PET-MAD-S 1.6 (machine-learned potential) gives Rb2BaCd2S4 (space group C2/m) a formation energy of -1.40 eV/atom. DFT (r2SCAN) predicts that NbCu2 (space group P6/mmm) has a formation energy of -0.02 eV/atom. hybrid DFT (HSE06) gives SrMgZn (space group P4/nmm) (remark: doubtful: it includes the strain energy of another functional's geometry) a formation energy of -0.15 eV/atom. DFT (r2SCAN) predicts that La3ZnCd2Ga9 (space group F222) has a formation energy of -0.55 eV/atom. hybrid DFT (HSE06) gives ZrPt4Pd (space group Cmcm) (remark: doubtful: it includes the strain energy of another functional's geometry) a formation energy of -0.85 eV/atom. DFT (r2SCAN) gives CsKNa2Te2 (space group P-3m1) a formation energy of -1.20 eV/atom. DFT (PBEsol) gives HfTe4 (space group P4/mcc) a formation energy of -0.52 eV/atom. DFT (r2SCAN) predicts that BaB6 (space group Pm-3m) has a formation energy of -0.50 eV/atom. Experimentally, it has a formation enthalpy of -79.6 kcal/mol (298 K). hybrid DFT (HSE06) gives MgScPd4Sn2 (space group R-3m) (remark: doubtful: it includes the strain energy of another functional's geometry) a formation energy of -0.95 eV/atom. AM05 predicts that RuBiSb (space group P2_1/c) (remark: doubtful: it includes the strain energy of another functional's geometry) has a formation energy of 0.00 eV/atom. BEEF-vdW gives Hf2CuGe (space group P2_1/m) (remark: doubtful: it includes the strain energy of another functional's geometry) a formation energy of -0.40 eV/atom. MACE-MPA-0 (machine-learned potential) gives BaSr3Cu2As2O2 (space group Pm) a formation energy of -1.47 eV/atom. DFT (PBEsol) gives SrHg2InSb (space group C2/m) a formation energy of -0.41 eV/atom. PET-MAD-S 1.6 (machine-learned potential) gives Ga4Bi3Sb (space group P-43m) a formation energy of -0.08 eV/atom. MACE-MPA-0 (machine-learned potential) gives UCoSn (space group P-62m) a formation energy of -0.15 eV/atom. DFT (PBEsol) predicts that α-quartz GeO2 (space group P3_221) has a formation energy of -1.70 eV/atom. As measured, it has a formation enthalpy of -540.1 kJ/mol (quartz form, 298 K).